DFT results

crystal	symmetry	case	method	remark	result
BiSb₃Te₆	-	2D form	PBEsol	-	unit-cell parameter a 4.261 Å; lattice constant b 7.393 Å; out-of-plane distance between the outermost atoms 7.409 Å
orthorhombic LaSeBr	Pnma	substitutional S impurity at the Br site, dopant: S, 12.5%	PBE	-	unit-cell parameter a 7.846 Å; lattice constant b 4.506 Å; c-axis length 9.415 Å; ⟨d⟩ from the doped site to its 12 NNs 3.371 Å; ΔV_atom/V_atom -1.608 %
MgZn4O5	R3m	neutral O vacancy (site 4 of 5), 30-atom cell, from the pure elements	PBE	-	defect formation energy 3.67 eV
alpha-FeBiO₃	-	neutral antisite Fe on the Bi sublattice, 30-atom supercell, referenced to the pure elements	LDA	doubtful: it includes the strain energy of another functional's geometry	defect formation energy 1.51 eV